First-principles data

Calculations on K$_{2}$PaSbO$_{6}$ (space group #225) with r²SCAN+rVV10 yield a formation energy per atom of -2.67 eV/atom.
Calculations on Na3LuSb2F12 (space group Pc) with r2SCAN yield a formation energy per atom of -3.07 eV/atom.
Calculations on LuUC2 (space group R-3m, rhombohedral) with PBEsol yield a formation energy per atom of -0.30 eV/atom.
Calculations on TiCrRe$_{2}$ (space group #225) with PBE yield a formation energy per atom of -0.19 eV/atom.
Calculations on Ba2Ge2Se5 (space group Pnma) with r²SCAN+rVV10 yield a formation energy per atom of -1.31 eV/atom.
With r2SCAN, we obtain for K$_{2}$Na(SCN)$_{3}$ (space group #161) a formation energy per atom of -0.47 eV/atom.
With r2SCAN, we obtain for Mo$_{2}$OsB$_{2}$ (space group #58) a formation energy per atom of -0.37 eV/atom.
Calculations on HeCa$_{2}$Si (space group #225) with HSE06 yield a formation energy per atom of -0.25 eV/atom.